Calculated properties

## BaPdIn3 (Cmcm, #63)
r2SCAN results
bulk modulus: 52 GPa

## ZnTeO4 (F-43m, #216)
HSE06 results
calculated least direct gap: 3.92 eV

## Cu2InAlSe2S2 (P1)
HSE06 results
calculated band gap: 1.73 eV

## Ba4Ta4O11 (P4/mmm, #123)
r2SCAN results
calculated band gap: 0.00 eV

## La2RhGe3 (P6/mmm, #191), (10-11) surface plane
r2SCAN results
work function: 3.07 eV

## TaIr2Zn (I4/mmm, #139), (110) surface plane
r2SCAN results
work function: 4.24 eV

## Al11O15N (Cm, #8)
r²SCAN+rVV10 results
density: 3.71 g/cm³
energy above competing phases: 59 meV/atom
cohesive energy: 6.47 eV/atom

## Fe2Co3Al (P-3m1, #164), (11-20) surface plane
r2SCAN results
work function: 4.86 eV

## α-calcium fluoride, (110) surface plane
r2SCAN results
surface energy: 0.66 J/m2
measured: CaF2 (Fm-3m): surface energy = 0.45 J/m² (experimental)

## suolunite (Ca2Si2O5(OH)2·H2O) (Fdd2)
r²SCAN+rVV10 results
shear modulus: 46 GPa
Young's modulus: 114 GPa

## Cs2VF6 (Cmcm, #63)
a test of r²SCAN+U's magnetic order (no splitting calculated) results
remark: not an altermagnet
mean altermagnetic splitting in HSE06: 0.000 eV

## YCrTeO6 (P-31c, #163)
r2SCAN results
net moment: 0.00 μB/atom

## Ta5NiRu6 (Immm, #71), (011) surface plane, no spin
r2SCAN results
surface energy: 2.65 J/m2

## ZnCrF5 (C2/c, #15)
r²SCAN+U results
remark: the magnetic order is undecided
largest atomic moment: 2.40 μB
magnetisation: 0.41 T
lead of parallel spins over the best other order: 0.0 meV per magnetic atom

## NaDyTi2O6 (Pmn21), (110) surface
r²SCAN+U results
surface energy: 1.33 J/m2

## double perovskite Ba2MgTeO6
HSE06 results
calculated least direct gap: 3.94 eV

## Al2SiO5 (Pnnm)
r2SCAN results
shear modulus: 98 GPa
Young's modulus: 243 GPa
measured: shear modulus = 97.7 GPa (andalusite, single crystal, Reuss average from single-crystal constants, Brillouin scattering); Al2SiO5 (sillimanite, Pnma): Young's modulus = 235.9 GPa

## Ba4Bi2O9 (P-1, #2)
HSE06 results
calculated band gap: 2.24 eV

## Al4SiC4 (Pnma, #62), (001) surface plane
r²SCAN+rVV10 results
surface energy: 2.14 J/m2

## tetragonal silver indium sulfide
HSE06 results
energy of formation: -0.56 eV/atom

## Li2SrSnSe4 (I-42m, #121)
HSE06 results
calculated least direct gap: 2.62 eV
calculated band gap with spin-orbit coupling: 2.61 eV

## Y2HfO5 (Cmcm, #63), (023) surface plane
r2SCAN results
surface energy: 1.14 J/m2

## Na3FeO3 (P21/c, #14)
r2SCAN results
net moment: 0.00 μB/atom

## θ-iron carbide, (111) surface plane
r2SCAN results
surface energy: 2.25 J/m2